| crystal | space group | system | theory | electron affinity [eV] |
|---|---|---|---|---|
| Ge3SSeTe | Cm, monoclinic | (010) face, 7.9 Å thick layer | LDA | 4.2 |
| CoPSe | P2_13, cubic | (001) face, 8.3 Å thick layer | PBEsol | 4.9 |